First-principles data

Crystal & Space group & Case & Functional & Remark & Result \\
\hline
InP (indium monophosphide) & - & (Be_In + V_P) complex, charge +2, C3v symmetry, local vibrational mode: the highest of 4 found about its light atoms, 2-fold degenerate & RPBE at r2SCAN's lattice & the defect has a further local mode, which wasn't calculated; further local modes may be missing & harmonic wavenumber (64-site cell, one k-point) 591 cm-1 \\
NH2/H-terminated Si(100)-(2×1) (one of each per dimer, all NH2 on the same side of the dimer row) & - & band of the rock of NH2 bonded to Si (2 modes per cell) at the reacting site before the step N-H* + Hf(NEtMe)4 → N-Hf(NEtMe)3* + HNEtMe, 1.2 nm² cell & rev-vdW-DF2 & - & harmonic wavenumber (intensity-weighted mean) 846 cm-1 \\
Si3N4 (amorphous, surface NH2: 4.3 nm⁻², surface NH: 4.3 nm⁻²) & - & band of the rock of CH3 bonded to N (the 2nd highest in wavenumber of 4 such; one mode per cell) at the reacting site after the step N-H* + Hf(NMe2)4 → N-Hf(NMe2)3* + HNMe2, 1.2 nm² cell & r2SCAN+rVV10 & such values missed their lab check in r2SCAN+rVV10; one small patch, and a learned potential made the glass; the product may have lower forms & harmonic wavenumber 1216 cm-1 \\
ZnTe (zinc telluride) & - & (Al_Zn + H_i) complex, charge 0, C3v symmetry, local vibrational mode: the highest of 3, mainly a stretch of Al-H & RPBE at r2SCAN's lattice & - & harmonic wavenumber (64-site cell, one k-point) 1713 cm-1 \\
α-cristobalite SiO2(101) with 4.9 single silanols per nm² & - & band of the O-H stretch of hydrogen-bonded OH bonded to Si (2 modes per cell) at the reacting site before the step Hf-O-H* + AlMe3 → Hf-O-AlMe2* + CH4 (earlier: HfCl4 binds at O-H and loses Cl as HCl, then H2O replaces the grafted group's Cl with OH, releasing HCl (three times)), 1.6 nm² cell & r2SCAN+rVV10 & such values missed their lab check in r2SCAN+rVV10 & harmonic wavenumber (intensity-weighted mean) 3338 cm-1; harmonic wavenumber with D in place of H 2438 cm-1 \\
hydroxylated α-Al2O3(0001), with 15.3 bridging OH per nm² & - & band of the symmetric Al-O stretch of O bonded to three Al (mixed with the rock of CH3 bonded to Al; one mode per cell) at the reacting site after the step O-SiMe3* + AlMe3 → O-AlMe2* + SiMe4 (earlier: SiMe3(NMe2) binds at O-H and loses NMe2 as HNMe2), 1.4 nm² cell & PBEsol & such values missed their lab check in r2SCAN+rVV10; the product may have lower forms; less sure, as it couples to atoms that were held & harmonic wavenumber 603 cm-1 \\
C-type scandium sesquioxide & - & (F_O + N_O) complex, charge 0, C1 symmetry, local vibrational mode: the only one, mainly a stretch of Sc-N & r2SCAN & its lab check passed, but had no case like this; may lie within the host's longitudinal optical band & harmonic wavenumber 736 cm-1; harmonic wavenumber (¹⁵N in place of ¹⁴N at the defect's N) 723 cm-1 \\
hydroxylated m-HfO2(001) with 7.6 bridging OH/nm² & - & band of the Mo-Cl stretch of Cl bonded to Mo (one mode per cell) at the reacting site before the step O-H* + O-MoO2Cl* → (O)2MoO2* + HCl (earlier: MoO2Cl2 binds at O-H and loses Cl as HCl), 1.1 nm² cell & PBEsol & such values missed their lab check in r2SCAN+rVV10; less sure, as it couples to atoms that were held & harmonic wavenumber 318 cm-1 \\
bare Mo(110) surface & - & band of the skeletal bend at N bonded to two C and two Mo (mixed with the rock of CH3 bonded to N; symmetric Mo-N stretch of N bonded to two C and two Mo; one mode per cell) at the reacting site before the step NMe2* + H* → HNMe2 (earlier: HNMe2 dissociates at a bond to H), 1.1 nm² cell & r2SCAN+rVV10 & such values missed their lab check in r2SCAN+rVV10 & harmonic wavenumber 515 cm-1; harmonic wavenumber with D in place of H 440 cm-1 \\
bare Al(111) surface & - & band of the Al-Cl stretch of Cl bonded to Al and Mo (mixed with the motion of the slab's own bonds; the lower in wavenumber of 2 such; 2 modes per cell) at the reacting site after the step MoCl4* → MoCl3* + Cl* (earlier: MoCl5 dissociates at its bond to Cl), 1.1 nm² cell & rev-vdW-DF2 & such values missed their lab check in r2SCAN+rVV10; the product may have lower forms & harmonic wavenumber (intensity-weighted mean) 361 cm-1 \\
cubic Y2O3 & Ia-3 & Al on Y's site next to Hf on Y's site, charge +1, C1 symmetry, local vibrational mode: the 2nd highest of 2 found about its light atoms, mostly of atoms other than the defect's Al & r2SCAN & its lab check passed, but had no case like this; the structure may be metastable in r2SCAN & harmonic wavenumber 656 cm-1; harmonic wavenumber (¹⁸O in place of ¹⁶O at an O 1.82 Å from the defect's Al) 639 cm-1 \\
A-lanthanum sesquioxide & - & (Zr_La + H_i) complex, charge +2, C1 symmetry, local vibrational mode: the 2nd highest of 3 found about its light atoms, a bend or wag of H across its bond to O & r2SCAN & the structure may be metastable in r2SCAN; further local modes may be missing & harmonic wavenumber 1094 cm-1; harmonic wavenumber (D in place of the defect's H) 785 cm-1 \\
bare Rh(111) surface & - & band of the rock of CH3 bonded to Al and Rh (the higher in wavenumber of 2 such; one mode per cell) at the reacting site after the step AlMe3 → AlMe2* + Me*, 1.0 nm² cell & PBEsol & such values missed their lab check in r2SCAN+rVV10; the product may have lower forms & harmonic wavenumber 691 cm-1 \\
bare (101) facet of anatase-phase TiO2 & - & band of the Ti-O stretch of O bonded to Hf and two Ti (mixed with the symmetric Hf-O stretch of O bonded to Hf and two Ti; one mode per cell) at the reacting site after the step HfCl4 → HfCl3* + Cl*, 1.2 nm² cell & PBEsol & such values missed their lab check in r2SCAN+rVV10; the product may have lower forms & harmonic wavenumber 670 cm-1 \\
bare Ru(0001) surface & - & band of the skeletal bend at O bonded to C and two Ru (mixed with the Ru-C stretch of CH2 bonded to O and Ru; one mode per cell) at the reacting site after the step OMe* → H2C=O* + H* (earlier: OMe is adsorbed alone), 1.0 nm² cell & PBEsol & such values missed their lab check in r2SCAN+rVV10; the product may have lower forms & harmonic wavenumber 495 cm-1 \\
GaAs(110) with all Ga on-top sites singly occupied by OH and all As on-top sites by H & - & band of the O-H stretch of weakly hydrogen-bonded OH bonded to Ga (one mode per cell) at the reacting site after the step O-H* + MoO2Cl2 → O-MoO2Cl* + HCl, 1.4 nm² cell & r2SCAN+rVV10 & the product may have lower forms & harmonic wavenumber 3709 cm-1; harmonic wavenumber with D in place of H 2700 cm-1 \\
bare Ir(111) surface & - & band of the C-H stretch of CH bonded to two C and Ru (the lower in wavenumber of 2 such; one mode per cell) at the reacting site after the step Ru(EtCp)2 → C14H17Ru* + H* (Ru(EtCp)2 dissociates at a C-H bond of an ethyl's CH3), 1.0 nm² cell & rev-vdW-DF2 & such values missed their lab check in r2SCAN+rVV10; the product may have lower forms & harmonic wavenumber 3084 cm-1 \\
β-Ga2O3 & C2/m & Mg on Ga's site next to Si on Ga's site, charge 0, at a 6-fold site of Ga and a 4-fold site of Ga, C1 symmetry, local vibrational mode: the highest of 4, mainly a stretch of O-Si & RPBE at r2SCAN's lattice & its lab check passed, but had no case like this & harmonic wavenumber 915 cm-1 \\
4H-SiC & P63mc & B on Si's site next to interstitial O, 4H polytype, charge -1, Cs symmetry, local vibrational mode: the 4th highest of 5, in a phonon gap & r2SCAN & its lab check passed, but had no case like this & harmonic wavenumber 708 cm-1; harmonic wavenumber (¹⁰B in place of ¹¹B at the defect's B) 716 cm-1 \\
Ge(100)-(2×1), with one SH and one H on each dimer, and every SH on the same side of the row & - & band of the rock of CH3 bonded to N (mixed with the antisymmetric N-C stretch of CH3 bonded to N; the 3rd highest in wavenumber of 3 such; 6 modes per cell) at the reacting site after the step S-H* + Hf(NMe2)4 → S-Hf(NMe2)3* + HNMe2, 1.3 nm² cell & PBEsol & the product may have lower forms & harmonic wavenumber (intensity-weighted mean) 1040 cm-1 \\
rhombohedral LaAlO3 & R-3c & interstitial H, charge -1, Ci symmetry, local vibrational mode: the highest of 3 & r2SCAN & - & harmonic wavenumber 2053 cm-1; harmonic wavenumber (80-site cell, one k-point) 2077 cm-1; harmonic wavenumber (D in place of the defect's H) 1457 cm-1 \\
amorphous InGaZnO4 slab bearing 6.9 OH per square nanometer of surface & - & band of the O-H stretch of weakly hydrogen-bonded OH bonded to two Zn (the higher in wavenumber of 2 such; one mode per cell) at the reacting site before the step O-MoO2Cl* + H2O → O-MoO2(OH)* + HCl (earlier: MoO2Cl2 binds at O-H and loses Cl as HCl), 1.2 nm² cell & r2SCAN+rVV10 & such values missed their lab check in r2SCAN+rVV10; one small patch, and a learned potential made the glass & harmonic wavenumber 3728 cm-1; harmonic wavenumber with D in place of H 2715 cm-1 \\
2H-moly disulfide & - & (F_S + O_S) complex, 2H polytype, at the measured lattice, charge 0, Cs symmetry, local vibrational mode: the 2nd highest of 4 & PBEsol & - & harmonic wavenumber 505 cm-1 \\
GaN (gallium mononitride) & - & (Sn_Ga + F_i) complex, charge 0, Cs symmetry, local vibrational mode: the highest of 6, mostly of atoms other than the defect's F & PBEsol at r2SCAN's lattice & - & harmonic wavenumber 787 cm-1 \\